Computed values

HISS gives (N_O + H) near the a-SiO₂/a-InGaZnO₄ interface (model 2) (1.5 Å into the amorphous InGaZnO4 from interface 1) (remark: one site in one model; includes a wider rearrangement of the stack; a lower state of another sort isn't counted; an unsure charge correction; the passivant doesn't stay bonded at the defect; not checked against measurements) a binding energy (positive if bound) relative to a free H atom (charge +5 before and after) of 3.84 eV.

r²SCAN gives H-decorated O vacancy near the interface of amorphous ZrO₂ on amorphous Al₂O₃ (5.4 Å into the amorphous ZrO2 from interface 1) (remark: one site in one model; not checked against measurements) a binding energy (positive if bound) relative to a free H atom (charge +1 before and after) of 3.42 eV.

HISS gives N on Si's site with added H near the interface of pseudomorphic Si0.75Ge0.25 on Si(001) (7.9 Å into the Si0.75Ge0.25 from interface 1) (remark: one site in one model; not checked against measurements) a binding energy (positive if bound) relative to a free H atom (charge +1 before and after) of 2.35 eV and a binding energy (positive if bound) relative to a free H atom (charge -1 before and after) of 2.13 eV.

HSE06 gives C_O + H near the a-Al₂O₃/bixbyite-In₂O₃(001) interface (0.4 Å into the amorphous Al2O3 from interface 1) (remark: one site in one model; includes a wider rearrangement of the stack; the defect moves or rebonds away from this site; not checked against measurements) a binding energy (positive if bound) relative to a free H atom (charge +4 before and after) of 1.63 eV.

HSE06 gives an O vacancy with added H near the interface of HfO2/SiO2 on Si(001) (model 2) (0.8 Å into the amorphous SiO2 from interface 1, the upper (001) face of Si against SiO2) (remark: one site in one model; the passivant doesn't stay bonded at the defect; includes a wider rearrangement of the stack; not checked against measurements) a binding energy (positive if bound) relative to a free H atom (charge 0 before and after) of 0.86 eV.